Relaxed structures from a DFT study of Cd on In's site at the In core of the 90° Shockley partial in InP (F-43m)

They can include metastable forms and reference structures, such as a clean host or a free molecule. Learned potentials proposed many of the starting structures, and made any amorphous part.

The defect in the dipole's cell (CdIn287P288, charge -1), relaxed in r2SCAN:
576
Lattice="20.4103 -20.5032 0.021 22.9027 20.5032 -0.0398 0 0 16.707" pbc="T T T"
P 11.419 -10.66 0.023
P 21.138 -7.261 0.002
P 28.303 -7.262 0
In 23.545 -6.397 0
In 30.702 -6.429 0.022
In 8.941 -6.32 0.019
P 30.782 -3.861 0.008
P 37.693 -3.929 0.001
P 8.86 -3.789 0.023
P 23.697 -3.835 -0.004
In 3.967 -2.979 0.007
In 18.923 -2.988 -0.003
P 19.361 -0.453 -0.009
In 1.111 0.426 0.003
In 8.189 0.43 0.028
P 36.877 2.937 -0.007
P 22.07 2.989 -0.011
In 17.367 3.893 -0.007
In 24.484 3.866 -0.013
P 17.44 6.44 0.003
P 24.598 6.421 -0.006
P 31.885 6.365 0.039
In 19.829 7.28 -0.005
In 27.018 7.268 0
In 34.308 7.264 -0.006
P 12.647 9.792 -0.015
P 19.841 9.832 0.003
P 27.052 9.826 -0.005
In 15.041 10.625 0.031
In 22.237 10.694 -0.009
In 29.472 10.691 0.008
P 29.439 13.245 -0.013
P 22.183 13.251 -0.014
In 17.392 14.025 -0.003
In 24.59 14.107 -0.02
In 19.64 17.494 -0.03
P 3.53 -0.439 0.065
In 31.866 3.787 0.112
P 15.006 13.176 0.086
In 14.52 0.569 0.19
In 33.184 -3.084 0.286
P 33.932 -0.613 0.901
In 12.004 0.579 1.424
P 36.004 -0.626 1.743
P 12.787 -3.73 1.938
In 12.692 -6.276 2.042
P 30.049 -0.495 2.005
In 25.383 0.449 1.991
In 40.849 0.448 2.041
P 11.424 3.039 2.008
In 6.749 3.904 2.032
In 13.785 3.932 2.041
In 9.063 7.283 2.027
P 22.839 20.058 2.047
P 17.623 -17.507 2.09
In 20.036 -16.648 2.094
P 19.912 -14.094 2.093
P 27.078 -14.051 2.067
In 15.031 -13.262 2.098
In 22.32 -13.24 2.09
P 15.037 -10.686 2.093
P 22.285 -10.683 2.087
P 29.447 -10.676 2.076
In 31.858 -9.899 2.087
In 17.463 -9.82 2.095
In 24.684 -9.819 2.088
In 10.219 -9.74 2.115
P 31.845 -7.358 2.092
P 17.518 -7.256 2.099
P 24.721 -7.263 2.086
P 10.241 -7.162 2.095
In 19.942 -6.402 2.092
In 27.119 -6.42 2.084
P 27.228 -3.861 2.075
P 5.213 -3.81 2.114
P 20.103 -3.842 2.096
In 36.515 -3.139 2.103
In 15.269 -2.953 2.074
In 22.522 -2.966 2.079
In 29.622 -3.036 2.093
In 7.65 -2.92 2.112
P 15.897 -0.457 2.112
P 22.946 -0.425 2.058
In 4.786 0.428 2.131
In 18.262 0.418 2.104
P 4.388 2.977 2.071
P 18.503 2.978 2.081
P 25.708 2.996 2.062
In 35.545 3.726 2.081
In 28.162 3.829 2.072
In 20.892 3.851 2.082
P 35.508 6.322 2.069
P 21.004 6.41 2.085
P 28.245 6.396 2.082
P 13.839 6.471 2.078
In 30.678 7.249 2.132
In 16.242 7.26 2.091
In 23.403 7.281 2.084
P 16.244 9.807 2.114
P 23.437 9.84 2.083
P 30.711 9.827 2.096
In 18.635 10.66 2.093
In 25.848 10.702 2.082
P 18.585 13.214 2.095
P 25.812 13.261 2.073
In 20.972 14.086 2.077
In 28.231 14.136 2.074
P 20.836 16.642 2.06
In 23.226 17.511 2.051
In 34.225 -6.538 2.221
P 7.23 -0.376 2.243
P 33.033 2.887 2.249
P 34.166 -3.998 2.408
In 32.351 0.42 2.649
P 12.309 -0.415 3.833
In 28.828 0.432 4.038
In 37.088 0.429 3.993
In 11.676 -2.898 4.069
P 26.444 -0.436 4.13
P 39.564 -0.438 4.058
P 14.921 2.97 4.117
P 36.849 2.971 4.15
P 7.873 3.107 4.138
In 39.29 3.84 4.131
In 10.266 3.938 4.101
P 10.253 6.484 4.117
P 24.433 16.649 4.146
In 19.639 17.526 4.136
P 21.226 -17.519 4.182
In 23.629 -16.661 4.183
P 16.276 -14.105 4.18
P 23.505 -14.106 4.179
In 18.698 -13.246 4.179
In 25.899 -13.247 4.173
P 11.422 -10.675 4.194
P 18.677 -10.687 4.177
P 25.852 -10.694 4.174
In 28.249 -9.87 4.168
In 13.839 -9.768 4.178
In 21.09 -9.83 4.176
P 21.142 -7.271 4.174
P 28.249 -7.327 4.174
P 13.871 -7.194 4.16
In 30.661 -6.59 4.186
In 16.315 -6.365 4.188
In 23.544 -6.4 4.171
In 9.042 -6.221 4.184
P 30.643 -4.065 4.165
P 37.703 -3.904 4.205
P 16.453 -3.805 4.2
P 23.689 -3.844 4.166
P 9.073 -3.62 4.189
In 3.936 -2.989 4.186
In 18.907 -2.967 4.183
In 26.091 -2.983 4.161
P 3.533 -0.446 4.175
P 19.36 -0.433 4.232
In 1.134 0.433 4.153
In 14.701 0.393 4.18
In 21.785 0.437 4.176
P 22.086 2.989 4.165
P 29.357 2.95 4.183
In 17.306 3.827 4.16
In 24.501 3.86 4.154
P 17.406 6.388 4.179
P 24.617 6.422 4.165
P 31.88 6.355 4.244
In 19.8 7.248 4.172
In 34.31 7.245 4.164
In 12.652 7.285 4.165
In 27.036 7.286 4.166
P 12.64 9.827 4.173
P 19.827 9.805 4.177
P 27.083 9.854 4.165
In 15.048 10.612 4.21
In 22.222 10.677 4.171
In 29.506 10.744 4.173
P 22.174 13.235 4.165
P 29.515 13.322 4.157
In 17.393 14.043 4.189
In 24.578 14.095 4.158
In 31.85 3.778 4.331
P 15.025 13.154 4.263
In 8.352 0.582 4.369
In 32.928 -3.121 4.487
P 32.253 -0.632 5.126
In 10.841 0.581 5.638
P 30.175 -0.627 5.948
P 36.122 -0.501 6.137
In 40.82 0.432 6.149
In 29.583 -3.121 6.238
In 25.356 0.464 6.246
P 11.425 3.036 6.168
In 20.885 3.839 6.249
In 13.816 3.851 6.219
In 28.128 3.86 6.244
P 13.832 6.412 6.237
In 9.064 7.276 6.218
P 25.806 13.246 6.244
In 28.224 14.111 6.239
P 20.832 16.653 6.228
In 23.222 17.523 6.231
P 22.847 20.073 6.195
P 17.599 -17.519 6.263
In 20.02 -16.662 6.268
P 19.902 -14.104 6.27
P 27.08 -14.065 6.273
In 22.311 -13.251 6.268
In 15.074 -13.223 6.271
P 15.057 -10.661 6.261
P 22.277 -10.692 6.267
P 29.448 -10.678 6.259
In 31.852 -9.879 6.287
In 10.222 -9.755 6.281
In 17.482 -9.814 6.266
In 24.675 -9.827 6.259
P 17.536 -7.258 6.26
P 24.708 -7.273 6.262
P 31.844 -7.336 6.299
P 10.235 -7.172 6.277
In 19.957 -6.403 6.263
In 27.109 -6.447 6.264
In 12.679 -6.294 6.263
P 27.192 -3.893 6.261
P 5.205 -3.84 6.264
P 20.116 -3.848 6.258
P 12.746 -3.711 6.275
In 22.533 -2.974 6.259
In 36.506 -3.049 6.277
In 7.625 -2.922 6.253
In 15.252 -2.915 6.3
P 6.991 -0.434 6.312
P 22.953 -0.435 6.262
In 4.625 0.422 6.296
In 18.11 0.428 6.305
P 4.381 2.982 6.257
P 18.482 2.976 6.254
P 25.69 3.008 6.254
In 35.637 3.848 6.279
In 6.758 3.885 6.255
P 20.999 6.401 6.258
P 28.234 6.419 6.263
P 35.556 6.406 6.255
In 16.226 7.241 6.269
In 23.402 7.269 6.252
In 30.665 7.275 6.307
P 16.24 9.793 6.296
P 23.435 9.829 6.256
P 30.704 9.847 6.27
In 18.632 10.646 6.266
In 25.847 10.687 6.253
P 18.592 13.199 6.267
In 20.972 14.093 6.25
In 34.235 -6.53 6.366
P 15.65 -0.374 6.41
P 33.218 2.942 6.431
P 34.189 -3.985 6.484
In 33.844 0.467 6.821
P 10.576 -0.431 8.024
In 29.125 0.44 8.191
In 37.36 0.405 8.171
In 25.893 -13.201 8.345
P 25.871 -10.65 8.348
In 28.275 -9.818 8.344
P 13.898 -7.228 8.33
P 16.491 -3.841 8.345
P 23.702 -3.835 8.349
In 18.932 -2.986 8.35
In 26.104 -2.957 8.343
In 11.275 -2.9 8.261
P 19.36 -0.45 8.343
P 39.744 -0.454 8.282
P 26.642 -0.428 8.26
In 21.762 0.442 8.329
P 36.876 2.937 8.347
P 7.93 2.981 8.322
P 22.071 2.991 8.342
P 29.391 2.98 8.311
P 14.997 3.104 8.333
In 10.291 3.89 8.269
In 17.371 3.896 8.347
In 24.486 3.868 8.34
In 39.292 3.851 8.326
P 10.251 6.441 8.299
P 24.6 6.423 8.347
In 12.653 7.245 8.324
In 19.83 7.281 8.349
In 34.308 7.26 8.348
P 12.646 9.79 8.338
P 27.056 9.832 8.348
In 22.238 10.695 8.345
P 22.185 13.252 8.339
P 29.445 13.254 8.34
In 24.592 14.108 8.333
P 24.458 16.664 8.317
In 19.637 17.493 8.324
P 21.217 -17.521 8.357
In 23.617 -16.66 8.361
P 16.281 -14.095 8.363
P 23.509 -14.099 8.356
In 18.702 -13.239 8.361
P 11.418 -10.662 8.377
P 18.678 -10.68 8.359
In 13.846 -9.795 8.354
In 21.091 -9.823 8.356
P 21.142 -7.263 8.356
P 28.303 -7.262 8.354
In 8.96 -6.357 8.372
In 16.338 -6.394 8.35
In 23.548 -6.397 8.353
In 30.702 -6.43 8.375
P 30.781 -3.862 8.361
P 37.691 -3.93 8.354
P 8.853 -3.804 8.37
In 3.972 -2.977 8.362
P 3.532 -0.439 8.42
In 1.11 0.426 8.357
In 8.185 0.401 8.386
P 17.44 6.442 8.357
P 31.884 6.365 8.393
In 27.021 7.272 8.354
P 19.842 9.833 8.357
In 15.04 10.624 8.384
In 29.477 10.694 8.362
P 15.004 13.175 8.44
In 17.39 14.024 8.35
In 14.536 0.588 8.548
In 31.866 3.787 8.465
In 33.183 -3.084 8.64
P 33.931 -0.613 9.255
In 12.048 0.591 9.828
P 36.003 -0.626 10.097
P 12.758 -3.711 10.279
In 25.385 0.45 10.344
P 17.623 -17.508 10.444
In 20.036 -16.648 10.448
P 19.913 -14.095 10.447
P 27.08 -14.057 10.417
In 22.32 -13.241 10.444
P 15.039 -10.69 10.446
P 22.286 -10.684 10.441
P 29.446 -10.676 10.428
In 31.857 -9.9 10.44
In 17.466 -9.824 10.448
In 24.684 -9.819 10.44
P 31.844 -7.359 10.445
P 24.722 -7.263 10.44
In 19.946 -6.404 10.445
In 27.12 -6.42 10.438
In 12.681 -6.288 10.388
P 27.229 -3.86 10.43
P 20.11 -3.844 10.446
In 22.528 -2.965 10.431
In 29.623 -3.036 10.447
In 15.284 -2.931 10.413
P 30.049 -0.495 10.358
P 22.947 -0.424 10.41
In 40.848 0.448 10.394
P 4.39 2.977 10.423
P 11.422 3.042 10.361
P 18.504 2.982 10.435
P 25.709 2.997 10.416
In 35.544 3.726 10.434
In 28.162 3.83 10.426
In 6.755 3.896 10.384
In 13.785 3.937 10.401
In 20.894 3.853 10.436
P 35.507 6.321 10.424
P 21.005 6.412 10.439
P 28.245 6.397 10.436
P 13.838 6.475 10.434
In 9.062 7.283 10.379
In 16.243 7.26 10.446
In 23.404 7.283 10.438
P 23.439 9.842 10.436
In 18.634 10.661 10.447
In 25.85 10.703 10.436
P 18.585 13.214 10.448
P 25.816 13.264 10.427
In 20.972 14.086 10.43
In 28.236 14.134 10.435
P 20.837 16.642 10.412
In 23.226 17.511 10.403
P 22.838 20.057 10.399
In 15.032 -13.265 10.451
In 10.22 -9.75 10.473
P 17.523 -7.26 10.451
P 10.235 -7.167 10.462
P 5.227 -3.81 10.463
In 36.514 -3.139 10.457
In 7.659 -2.913 10.51
P 15.901 -0.44 10.471
In 4.787 0.428 10.485
In 18.272 0.422 10.461
In 30.678 7.249 10.486
P 16.244 9.808 10.468
P 30.709 9.829 10.452
In 34.225 -6.539 10.574
P 7.238 -0.373 10.606
P 33.033 2.887 10.603
P 34.165 -3.999 10.761
In 32.351 0.42 11.003
P 12.303 -0.409 12.221
In 37.088 0.429 12.347
P 39.564 -0.438 12.412
In 28.828 0.432 12.391
P 21.226 -17.519 12.534
In 23.629 -16.661 12.536
P 16.276 -14.105 12.534
P 23.505 -14.105 12.532
In 18.698 -13.246 12.533
In 25.9 -13.248 12.522
P 18.678 -10.687 12.532
P 25.853 -10.694 12.526
In 28.25 -9.87 12.522
In 13.838 -9.764 12.524
In 21.091 -9.83 12.53
P 21.142 -7.271 12.529
P 28.249 -7.327 12.528
P 13.868 -7.19 12.502
In 30.661 -6.59 12.54
In 16.314 -6.363 12.533
In 23.544 -6.4 12.525
P 30.642 -4.065 12.52
P 16.454 -3.804 12.534
P 23.689 -3.844 12.52
In 3.94 -2.988 12.541
In 18.908 -2.967 12.527
In 26.091 -2.983 12.515
In 11.68 -2.894 12.466
P 3.533 -0.445 12.526
P 26.444 -0.436 12.483
In 1.135 0.433 12.504
In 21.789 0.438 12.53
P 14.92 2.97 12.474
P 22.087 2.99 12.518
P 29.357 2.951 12.537
P 36.849 2.971 12.503
P 7.871 3.107 12.494
In 17.306 3.827 12.517
In 39.29 3.84 12.485
In 10.261 3.94 12.459
In 24.502 3.86 12.508
P 17.407 6.389 12.533
P 24.617 6.423 12.518
P 10.252 6.486 12.469
In 19.8 7.248 12.526
In 34.311 7.247 12.519
In 12.65 7.286 12.522
In 27.036 7.287 12.521
P 12.64 9.829 12.527
P 19.828 9.805 12.53
P 27.083 9.855 12.52
In 22.223 10.678 12.525
In 29.507 10.745 12.532
P 22.175 13.235 12.518
P 29.515 13.323 12.517
In 17.393 14.043 12.542
In 24.579 14.095 12.512
P 24.435 16.65 12.495
In 19.639 17.526 12.489
P 11.422 -10.673 12.552
In 9.042 -6.218 12.561
P 37.703 -3.903 12.559
P 9.076 -3.617 12.567
P 19.364 -0.433 12.587
In 14.703 0.392 12.552
P 31.88 6.356 12.597
In 15.049 10.613 12.564
P 15.025 13.154 12.616
In 8.371 0.584 12.737
In 31.85 3.778 12.685
In 32.928 -3.121 12.841
P 32.253 -0.632 13.48
In 10.84 0.587 14.05
P 30.175 -0.627 14.302
P 36.123 -0.501 14.491
In 40.821 0.433 14.502
P 11.426 3.053 14.522
P 22.848 20.073 14.548
P 17.6 -17.518 14.617
In 20.02 -16.661 14.621
P 19.902 -14.103 14.624
P 27.078 -14.058 14.624
In 22.312 -13.25 14.621
In 15.073 -13.218 14.623
P 15.054 -10.656 14.611
P 22.277 -10.691 14.621
P 29.448 -10.676 14.613
In 31.853 -9.877 14.641
In 17.479 -9.81 14.618
In 24.675 -9.827 14.612
In 10.222 -9.741 14.639
P 17.531 -7.253 14.611
P 24.707 -7.273 14.616
P 10.241 -7.162 14.644
In 19.952 -6.401 14.615
In 27.108 -6.448 14.618
In 12.687 -6.266 14.61
P 27.191 -3.893 14.615
P 5.199 -3.837 14.615
P 20.11 -3.847 14.609
P 12.77 -3.713 14.622
In 29.582 -3.121 14.592
In 22.528 -2.975 14.611
In 36.507 -3.049 14.631
In 15.239 -2.934 14.638
P 22.953 -0.435 14.616
In 4.628 0.422 14.648
In 25.356 0.463 14.6
P 4.378 2.983 14.61
P 18.482 2.973 14.608
P 25.69 3.007 14.608
In 20.884 3.838 14.603
In 35.637 3.849 14.633
In 6.752 3.894 14.606
In 13.817 3.855 14.577
In 28.128 3.86 14.598
P 13.834 6.416 14.591
P 20.999 6.4 14.611
P 28.235 6.419 14.617
P 35.557 6.407 14.609
In 16.228 7.244 14.623
In 9.065 7.277 14.572
In 23.401 7.268 14.605
P 16.241 9.795 14.65
P 23.434 9.828 14.61
P 30.706 9.847 14.626
In 18.634 10.647 14.619
In 25.846 10.687 14.607
P 18.593 13.2 14.62
P 25.803 13.245 14.598
In 20.973 14.094 14.603
In 28.221 14.115 14.6
P 20.833 16.653 14.58
In 23.224 17.523 14.582
P 31.844 -7.335 14.653
In 34.236 -6.529 14.72
In 7.626 -2.921 14.656
P 6.988 -0.428 14.667
In 18.11 0.424 14.66
In 30.666 7.277 14.661
P 34.19 -3.984 14.838
P 15.66 -0.39 14.767
P 33.218 2.942 14.784
In 33.845 0.467 15.175
P 10.525 -0.453 16.375
In 29.124 0.439 16.545
In 37.361 0.406 16.524
Cd 11.308 -2.918 16.626
P 39.745 -0.453 16.635
P 26.641 -0.429 16.615
In 10.289 3.894 16.627
P 21.216 -17.521 16.711
In 23.616 -16.659 16.714
P 16.28 -14.092 16.716
P 23.509 -14.098 16.71
In 18.701 -13.235 16.714
In 25.893 -13.199 16.699
P 18.675 -10.676 16.712
P 25.871 -10.648 16.702
In 13.845 -9.786 16.706
In 21.089 -9.821 16.709
In 28.276 -9.818 16.698
P 13.895 -7.225 16.681
In 16.331 -6.387 16.704
P 16.487 -3.838 16.699
In 26.1 -2.957 16.697
In 21.76 0.44 16.683
P 7.921 3.005 16.676
P 29.391 2.98 16.665
P 14.997 3.09 16.685
In 39.292 3.854 16.679
P 10.252 6.446 16.653
In 12.653 7.247 16.678
P 24.452 16.663 16.67
